Simulation summary

Within GGA-PBE, In₃Sn in Cmmm, orthorhombic (ε_biax = -1.5% in the (010) plane) is found to have a distance from In to its farthest first-shell neighbor of 3.553 Å and a strain perpendicular to the (010) plane of 1.575 %.
Within rev-vdW-DF2, GeSi4C5 in R3m (at 1 GPa) is found to have a N(E) within ~0.2 eV of EF of 0.172 states/eV per atom.
Within GGA-PBE, MoWO₆ in Amm2, orthorhombic (+1.6% equibiaxial strain in (001), other strain components zero) is found to have an energy relative to the unstrained structure of 7.615 meV atom⁻¹ and a mean in-plane stress (negative in compression) of 5.046 GPa.
PbSi3C2Ge2 in Cmm2 was studied in GGA-PBE, where its enthalpy of formation equals 0.45 eV/atom.
Within GGA-PBE, TiNbN₂ in P4/mmm, tetragonal is found to have a N(E) within ~0.2 eV of EF of 0.446 states/eV per atom and an average Fermi velocity of 7.953 10⁵ m/s.
HfPtSe₄ in P3̄m1, trigonal was studied in rev-vdW-DF2, where its V/N equals 23.2 Å3/atom.
InGaO₃ in R32, rhombohedral was studied in GGA-PBEsol (remark: doubtful), where its harmonic mean of the directional hole effective masses equals 2.018 mₑ.
Within GGA-PBEsol, VSi₂ in I4/mmm, tetragonal is found to have a computed band-gap energy of 0.00 eV. When VSi2 (P6222) is measured, the band gap is 0 eV (a metal, no gap).